## excess La atom in non-crystalline Ru50Ta50, inserted into the largest voids, then relaxed, average over sites
r2SCAN results
remark: a learned potential made the glass
q_Bader(La) at the energy minimum: 1.01 e
volume of the Bader basin of La at its resting site: 18.9 Å^3
atomic magnetic moment of La at a local energy minimum: 0.0 μB
nearest-neighbor distance of La in the relaxed structure: 2.66 Å

## NiAl (Pm-3m, cubic), Ge on the Al site
RPBE on r2SCAN geometries results
remark: not checked against measurements
solution energy of Ge relative to bulk Ge and bulk Al: 1.07 eV

## SiClI3 bound to the Si-terminated (210) face of TiSi (unit cell with b < c < a)
rev-vdW-DF2 results
remark: an adsorbate has partly split; some starts fell apart, so it may be short-lived
ΔZPE of adsorption: -0.02 eV
total net Bader charge summed over the adsorbate atoms: -0.87 e
ΔWF on adsorption, 0.97 nm² per adsorbate: 0.69 eV
highest harmonic wavenumber of the adsorbate: 446 1/cm

## bare Ru(0001), reaction HfI4 → HfI4* (between the inhibitors) at a full inhibitor layer of 3-hexyne (bound by hexyne → C6H9* + ½ H2; 3.2 per nm²), less one molecule per cell,, 1.57 nm² cell
r2SCAN+rVV10 results
remark: not checked against measurements; the inhibitors move aside, over an unknown barrier; the top may be a constrained point on the way into the layer
energy of the transition state with respect to the separated reactants: -0.23 eV
barrier height measured from the adsorbed state: 0.33 eV

## amorphous SiO2 containing one OH for every six silicon atoms (simulated as Si36O75H6), reaction Si-OH + HF → Si-F + H2O of one molecule with one Si-OH bond, single typical site, bond length 1.61 Å, target Si coordination: 4 O, leaving O coordination: 1 H and 1 Si, angle to the bond at O: 127°
rev-vdW-DF2 on r2SCAN+rVV10 geometries results
remark: not checked against measurements; the glass is a bond-switching model
energy of the pre-reaction complex relative to the gas-phase molecule and the bare glass: -0.47 eV

## underdense amorphous InGaZnO4 of density 5.24 g/cm³, Zn atom (bonded to 5 O; 3.26 Å from the defect) at an O vacancy holding one H (charge +1; as H on metal; the missing O was bonded to 2 Ga and 2 Zn; nearest metals Ga at 1.8 Å, Ga at 1.9 Å, Zn at 2.6 Å, Zn at 3.3 Å and Zn at 3.6 Å)
LAK on r2SCAN geometries results
remark: such values missed their lab check; a learned potential made the glass
⁶⁷Zn quadrupole coupling constant (C_Q): 10.0 MHz

## the reaction RhF* → Rh* + F* on Rh(111) precovered with 15.9 Si per nm², 1.01 nm² cell
harmonic transition-state theory on rev-vdW-DF2 results
remark: this method missed its lab check on clean surfaces' barriers
lg(k_fwd/s⁻¹) at 200 °C: 10.0
lg(k_fwd/s⁻¹) at 300 °C: 10.4
lg(k_fwd/s⁻¹) at 400 °C: 10.7
common logarithm of the rate constant of the back reaction in s⁻¹ per site, at 300 °C and unit coverages: 5.4

## a-InGaZnO (In:Ga:Zn = 1:1:4), O atom (bonded to 1 Ga and 2 Zn; 3.56 Å from the defect) at interstitial H (charge +1; as a hydroxyl; nearest metals Ga at 2.4 Å, Zn at 2.6 Å, In at 2.6 Å, Ga at 3.1 Å and Ga at 3.5 Å)
r2SCAN results
remark: not checked against measurements; a learned potential made the glass; without the cell's charged background, about 0.2 eV higher per unit of positive charge; with the core hole its sign may differ
initial-state chemical shift of the O 1s binding energy from its mean in the defect-free film: -0.22 eV
change in the atom's initial-state O 1s binding energy on introducing the defect: 0.05 eV

## gas-phase reaction Ru(CH2CHCH2)2(cod) → Ru(CH2CHCH2)2 + cod, cod: 1,5-cyclooctadiene
ωB97M-V//PBE0-D3(BJ) results
remark: not checked against measurements; unsure, as CCSD(T) disagrees; a ground state's spin is unsure
ΔHr(T = 298 K): 230.5 kJ mol⁻¹

## baddeleyite (ZrO2), vacancy–C complex (v_O–C_O), charge -1, spin 1/2, on the O site with 4 Zr at a mean 2.21 Å and the O site with 3 Zr at a mean 2.09 Å, about C1 symmetry, nucleus: Zr with 5 O at 2.11 to 2.20 Å and 1 C at 2.12 Å, 4.15 Å from the atom with the most spin
DD-PBE0 on HSE06 geometries results
remark: hardly checked against measurements for such a metal; the orbital term is left out, and may be large; the isotropic part lacks core polarization
⁹¹Zr dipolar hyperfine term T (A∥ = a_iso + 2T): -5.25 MHz

## L12 VIr3, r2SCAN lattice parameters and atomic positions
LAK + Boltzmann transport with a constant mean free path results
remark: the same calculation in r2SCAN missed its lab check
ordinary Hall coefficient for ωcτ ≪ 1 at 295 K (RH < 0 for electrons): 0.189 ×10⁻¹⁰ m³/C

## decomposition of adsorbed Mo(CO)2(NO) to adsorbed Mo(CO)2 and adsorbed NO on the Mo(110) surface
harmonic transition-state theory on rev-vdW-DF2 results
remark: this method missed its lab check on barriers; the barrier may be far too high, as the path may not begin at the reactant's lowest pose; no saddle, as the path falls straight to the products
lg(k_fwd/s⁻¹) at 200 °C: 7.3
lg(k_fwd/s⁻¹) at 300 °C: 8.2
lg(k_fwd/s⁻¹) at 400 °C: 8.8
common logarithm of the rate constant of the back reaction in s⁻¹ per site, at 300 °C and unit coverages: 8.7

## an N vacancy near the interface of Si3N4 on the polar faces of Al0.25Ga0.75N, 5.3 Å into the amorphous Si3N4 from interface 2, the N face, (000-1), of Al0.25Ga0.75N against Si3N4, at a site bonded to 3 Si
TASK results
remark: one site in one model; a metastable level in HSE06; a lower state of another sort isn't counted; the same calculation in HSE06 missed its lab check
E(0/-1) − EV, with EV of Al0.25Ga0.75N: 2.59 eV

## t-Hf0.5Zr0.5O2 (112) slab in vacuum (P42/nmc, 8 cation layers), Miller indices referred to a 3.6 × 3.6 × 5.2 Å cell, alternating Hf and Zr planes, 3 H2O adsorbed per 37 Å² cell on each surface
r2SCAN+rVV10 results
remark: not checked against measurements; it may have no barrier to the lower form; some molecules are loosely bound and turn easily; sensitive to the arrangement of H; only metastable; the k-mesh can miss a band edge
EA (bulk band edge, mean of both faces): 2.38 eV

## gaseous SiH2I2, partial pressure 10 Pa in 100 Pa of N2
unimolecular rate theory on ωB97M-V//PBE0-D3(BJ) results
remark: this method missed its lab check on main-group rates
lg(k/s⁻¹) at 100 °C, total for one-step unimolecular decomposition: -20.1
lg(k/s⁻¹) at 200 °C, total for one-step unimolecular decomposition: -13.2
lg(k/s⁻¹) at 300 °C, total for one-step unimolecular decomposition: -8.7
lg(k/s⁻¹) at 400 °C, total for one-step unimolecular decomposition: -5.7
temperature giving a total first-order rate constant of 0.01 s⁻¹ for one-step unimolecular decomposition: 585 °C

## aqueous cleavage of the Si-O bond of Si(OSi(OH)3)F2-OSi(OH)3 (a cluster model of SiO2) by HF with H3O⁺, associative mechanism, 3 additional explicit waters, preformed etchant complex at 1 mol/L
LC-ωPBE-D3(BJ)/SMD//B3LYP-D4 results
remark: this method missed its lab check; in ωB97M-V/SMD it lies below a neighboring minimum, so is no barrier from that side
relative free energy of the second transition structure (H transfer) at 25 °C, with the sum of the isolated reactants set to zero: 36.4 kJ mol⁻¹
relative Gibbs energy of TS3 (Si-O scission, 25 °C, separated reactants = 0): 41.5 kJ mol⁻¹

## hydrogen-terminated silicon (110) with one Si-H bond per top-layer atom, etch step (*Si)(*SiH)SiF2 + HF(g) + HF(g) → (*SiH)SiF3 + *SiH + HF(g) (HF breaking the Si-Si back bond, with a second HF as the proton's relay; once the site has reacted with 1 HF), simulation cell of 1.25 nm²
transition-state theory on rev-vdW-DF2//r2SCAN+rVV10 results
remark: r2SCAN+rVV10 missed its lab check on barriers; a higher saddle may lie on the way
base-10 logarithm of the first-order rate constant in s⁻¹ for reaction of the adsorbed reactant at 25 °C: -8.7
base-10 logarithm of the first-order rate constant in s⁻¹ for reaction of the adsorbed reactant at 250 °C: 0.3
base-10 logarithm of the first-order rate constant in s⁻¹ for reaction of the adsorbed reactant at 600 °C: 5.1

## aqueous [In(N2H5)(OH)(H2O)4]³⁺, octahedral, singlet, ligand bound by 1 amine N, protonated at amine N; ligand, in any protonation state: hydrazine
ωB97M-V/SMD//B3LYP-D4 with no outer waters results
Wiberg bond index (WBI) for In–N(amine): 0.28
WBI(In–OH): 0.55
smallest Wiberg bond order among the In–OH2 bonds: 0.30
highest Wiberg bond index (WBI) between In and a coordinated water molecule: 0.32

## reaction Ru(C6H6)(chd)* → Ru(chd)* + C6H6* on Al-terminated RuAl(100), chd: 1,3-cyclohexadiene
harmonic transition-state theory on r2SCAN+rVV10//rev-vdW-DF2 results
remark: the same calculation in rev-vdW-DF2 missed its lab check on barriers; only an estimate, as no saddle converged
lg(k_fwd/s⁻¹) at 200 °C: -5.0
lg(k_fwd/s⁻¹) at 300 °C: -1.9
lg(k_fwd/s⁻¹) at 400 °C: 0.3
common logarithm of the rate constant of the back reaction in s⁻¹ per site, at 300 °C and unit coverages: -21.0
log10 of the probability of reaction per surface impingement from the gas at 300 °C: -13.7

## Pd2Si (P-62m), (11-20) top surface, current along [0001], single crystal with fully diffuse surfaces
r2SCAN + a Boltzmann size-effect model results
remark: not checked against measurements; its bulk resistivity comes from a calculation that missed its lab check; the phonons aren't converged
295 K resistivity of a square nanowire, 5 nm × 5 nm cross-section: 44.0 μΩ cm
295 K resistivity of a square nanowire, 10 nm × 10 nm cross-section: 31.2 μΩ cm
295 K resistivity of a square nanowire, 20 nm × 20 nm cross-section: 24.5 μΩ cm

## a-InGaZnO (In:Ga:Zn = 3:1:1), O atom (bonded to 2 In and 2 Zn; 3.33 Å from the defect) at interstitial H (charge -1; as a hydroxyl; nearest metals In at 2.7 Å, In at 2.8 Å, In at 2.9 Å, In at 3.0 Å and Zn at 3.1 Å)
r2SCAN results
remark: not checked against measurements; a learned potential made the glass; metals trap two of the electrons, and in HSE06 such forms are almost never as stable as charge +1; includes a lasting rearrangement of the glass; without the cell's charged background, about 0.2 eV higher per unit of positive charge; with the core hole its sign may differ
initial-state chemical shift of the O 1s binding energy from its mean in the defect-free film: 0.02 eV
change in the atom's initial-state O 1s binding energy on introducing the defect: 0.00 eV

## SiHOCH3(ads) → CH3O(ads) + SiH(ads) on NbSi2(10-12) with Si termination
optB88-vdW//rev-vdW-DF2 results
remark: the same calculation in rev-vdW-DF2 missed its lab check; the surface itself rearranges
activation energy from the adsorbed reactant: 0.28 eV

## gas-phase dipolar dissociation e⁻ + Rh(CO)(NH3) → Rh(NH3)⁻ + CO⁺ + e⁻
PBE0-D3(BJ)//ωB97X-D3(BJ) results
remark: not checked against measurements
thermochemical onset at 0 K: 16.43 eV

## clean Cu(111) surface, reaction phenol → C6H5O* + H* (by C-H scission), cell footprint 0.88 nm², gas pressure set to 10 Pa
transition-state theory on optB88-vdW//r2SCAN+rVV10 results
remark: r2SCAN+rVV10 missed its lab check on sticking probabilities; assumes that the H is carried off; with estimated vibrations
log10 of net reaction events per site per second at 150 °C, disregarding competing reactions: -8.5
log10 of net reaction events per site per second at 250 °C, disregarding competing reactions: -7.0
log10 of net reaction events per site per second at 350 °C, disregarding competing reactions: -5.9
log10 of net reaction events per site per second at 450 °C, disregarding competing reactions: -5.0